Calculated properties

| formula | method | interface energy [J m-2] |
|---|---|---|
| Rh2Si on a silicon (100) substrate, with segregated P | DFT-r2SCAN | 0.34 |
| molybdenum disilicide on a gallium phosphide (110) substrate | DFT-r2SCAN | 1.87 |
| HfSn on an InAlAs2 (110) substrate | DFT-r2SCAN | 0.32 |
| rhenium on a gallium arsenide (110) substrate | DFT-r2SCAN | 1.73 |